Compound, Symmetry, Case, Functional, Remark, ¹³⁹La Fermi contact hyperfine coupling [MHz], Anisotropic ¹³⁹La hyperfine coupling constant b (A∥ = a + 2b) [MHz]
hexagonal La2O3, P-3m1, "N on O's site next to Zr on La's site, charge +1, spin 1/2, on the O site with 6 La at a mean 2.73 Å, about C1 symmetry, nucleus: La with 6 O at 2.36 to 2.76 Å and 1 N at 2.81 Å, 2.81 Å from the atom with the most spin", PBEsol on HSE06 geometries, this charge is never the stable one; the isotropic part lacks core polarization, 3.49, 13.5